Calculated properties

monoclinic Tl6ZnAu10PdAs4P8 [Pm] | LDA | ΔHf: -0.1 eV per atom
Sr2VO4I [Pbcm] | r2SCAN | cell volume per atom: 18 Å³ per atom
hexagonal GaScBa(10-10) surface [P-62m] | PBEsol (remark: perhaps lowered by a distortion) | surface energy σ: 0.6 J m-2
Mg3Os2O8 [C2/m] | r2SCAN | calculated bandgap: 1.1 eV
Cu11ZnGa4 [Pm-3m], (110) surface | RPBE (remark: relaxed again to a volume 8% larger than its try's) | hydrogen adsorption energy calculated with the RPBE functional: -0.16 eV | RPBE adsorption energy of CH3: 1.06 eV | ΔE_H* − ΔE_CH3* from RPBE: -1.22 eV
trigonal Ni4O7(0001) surface [P3m1] | r2SCAN | surface energy σ: 0.1 J m-2
trigonal Yb3LaH9 [P3m1] | r2SCAN (remark: the magnetic order is undecided) | magnetic moment per atom: 0.1 μ_B/atom
triclinic BeZn11Cd11CaO24 [P1] | B3LYP | magnetic moment per atom: 0.0 μ_B/atom
tetragonal ThBaSbS [P4/nmm] | LDA | density: 7.16 g/cm³ | formation energy with respect to competing phases: 33 meV per atom | electronic density of states at the Fermi level N(EF): 0.44 per eV per atom
Gd8Si4O19 [P21] | r2SCAN (remark: the magnetic order is undecided) | magnetic moment per atom: 0.0 μ_B/atom
ScSCl [Pmmn], Mg on Sc's site | the study of a defect (r2SCAN+rVV10, against HSE06's band edges) | defect formation energy E_f (EF at midgap, most favorable chemical potentials): 0.53 eV
orthorhombic Si3Se2S4 [Ibam] | HSE06 | calculated bandgap: 3.1 eV